Computed values

crystal & space group & functional & remark & largest spin moment on one atom [μB] \\
\hline
K2IrO4 & #12 & SOGGA11 & doubtful: differences from other cells or methods may come from unequal k-meshes, smearings or other settings & 0.429 \\
lukechangite Na3Ce2C4O12F & - & HSE06 & - & 0.941 \\